| Formula | Symmetry | measured | Functional | Computed electronic band gap [eV] |
|---|---|---|---|---|
| Ca2La4Bi3 | I4/mmm, #139 | - | r²SCAN | 0.00 |
| Re3B | Pnma, #62 | Re3B (Cmcm): band gap 0 eV (a metal, no gap) | r²SCAN | 0.00 |